Calculated properties

Au3Cu7Ga4 (P-1), neutral Cu vacancy (next to 1 Au, 6 Cu and 4 Ga), 28-atom cell by PBEsol -> density of states within about 0.4 eV of the Fermi energy 0.301 states/eV per atom
MgBe2Se3 (Cc), (010) surface, 11.5 Å film by HSE06 -> theoretical band-gap energy 3.71 eV
Sc4As2PSe (P2/m) by r²SCAN -> volume per atom 20.1 A^3/atom
NbSn2PtS8 (P2/m), sheet, 2 layers by rev-vdW-DF2 (remark: doubtful) -> density of states within about 0.2 eV of the Fermi energy 0.321 states/eV per atom
MgCd2HgS4 (Pm), neutral H interstitial, 32-atom cell, from the pure elements by AM05 (remark: doubtful: it includes the strain energy of another functional's geometry) -> E_f 1.25 eV
MgHg2Zn2Te5 (Cm), neutral Zn vacancy (site 2 of 2), 30-atom cell, from the pure elements by HSE06 (remark: doubtful: it includes the strain energy of another functional's geometry) -> E_f 2.98 eV
ReLaK2N4 (I-4) by PBEsol -> electron effective mass 0.89 mₑ
1T-NbS2 (P-3m1), N substituting for S, 1 in 18 by r2SCAN+D3(BJ) -> ΔE_sub 0.86 eV
La2YLuO6 (P21/c) by r2SCAN+D3(BJ) -> theoretical largest E_g near the Fermi energy 4.795 eV, theoretical HOMO-LUMO gap 4.795 eV
NpOI (P4/nmm) by r2SCAN+D3(BJ) -> net magnetic moment μ 1.33 μ_B/atom
SnSc2N, film, in (11-20) orientation,, ~10 Å thick, indexed on the ordered crystal's axes, outermost Sc replaced by Lu by PBEsol -> density of states within about 0.2 eV of the Fermi energy 0.462 states/eV per atom
BiAg5Pd6(010) surface (Cmmm), 18.7 Å thin film by optB88-vdW -> theoretical band-gap energy 0.00 eV
Sn4CuAu2Co (P3m1), neutral copper on the gold site (Cu_Au) (next to 1 Au, 1 Cu and 6 Sn), supercell size: 32 atoms by PBEsol -> density of states within about 0.4 eV of the Fermi energy 0.486 states/eV per atom
Bi2ZnLa6 (P-62m), aluminum substitutional on zinc (Al_Zn), dopant: Al, 25% by PBEsol -> density of states within about 0.4 eV of the Fermi energy 1.276 states/eV per atom
Tl2ReCl2Br4 (C2/m) by r²SCAN (remark: not the ground state) -> formation energy from the elements -0.95 eV atom⁻¹
CrRu2Sn (R-3m), Fe substituting for Cr, 1 in 8 by PBEsol (remark: doubtful: the average over energy may be far from the value at the Fermi level itself, and can even change the other way) -> density of states within about 0.4 eV of the Fermi energy 0.588 states/eV per atom